Calculated properties

| compound | symmetry | case | theory | remark | ionisation energy [eV] | expt. |
|---|---|---|---|---|---|---|
| (11-20) hexagonal NaBeSb surface | P6_3/mmc, hexagonal | t_film = 4.1 Å | HSE06 hybrid DFT | - | 4.71 | - |
| (0001) rhombohedral Bi2Se3 surface | R-3c, rhombohedral | t_film = 13.0 Å | HSE06 hybrid DFT | - | 5.10 | - |
| rhombohedral Ga2SeS | R3m, rhombohedral | two-dimensional crystal, 2-layer slab | HSE06@PBE | doubtful | 5.89 | - |
| (010) monoclinic MgHg2SeTe2 surface | Cm, monoclinic | t_film = 4.5 Å | PBEsol+D3 | - | 5.42 | - |
| triclinic SiAsS | P-1, triclinic | two-dimensional crystal, 2-layer slab | r²SCAN+D3(BJ) | - | 5.57 | - |
| (100) monoclinic Mg3Hf2TiN6 surface | C2/m, monoclinic | t_film = 6.6 Å | r²SCAN+D3(BJ)+SOC | - | 3.97 | - |
| HfFe4Ge6 | I-42m | (001) surface, 8.6 Å film | HISS | - | 5.31 | - |
| InAlS2 | C2 | (100) surface, 20.0 Å film | DFT (PBEsol) | - | 4.65 | - |
| CsRhSe2 | P-3m1 | (11-20) surface, 7.7 Å film | rev-vdW-DF2 | - | 3.24 | - |
| (11-20) hexagonal CsBr surface | P6_3/mmc, hexagonal | t_film = 12.4 Å | PBEsol+SOC | - | 4.98 | CsBr (Pm-3m): ionisation energy 7.29 eV (photoelectric threshold) |
| monoclinic WMo2S6 | Cm, monoclinic | two-dimensional crystal, 2-layer slab | mBEEF | doubtful | 5.89 | - |
| (110) fluorite NpO2 surface | - | t_film = 9.4 Å | HSE06 hybrid DFT | - | 4.28 | - |